| Crystal | System | Theory | Remark | Hf 4f7/2 core ionization energy (relative to the vacuum level of the surface with no adsorbate, calibrated using one experimental peak) [eV] |
|---|---|---|---|---|
| surface-fluorinated (-111)-oriented monoclinic HfO2 (fluorine areal density 18.3 nm⁻²) | surface Hf atom (bonded to 5 F and 2 O, and to N of the adsorbate; 1.0 Å below the adsorbate-free surface's top heavy atom) beside intact adsorbed Hf(NMe2)4, surface coverage 0.76 nm⁻² | PBEsol ΔSCF on r2SCAN+rVV10 geometries | its lab check passed, but had no case like this; the surface is metastable, as it has a lower form; its calibration, in a metal, may not carry over; a bond of the surface opens; less sure, as electrons probably drifted into a level that the hole pulls down; less sure for a transition metal in a compound | 24.66 |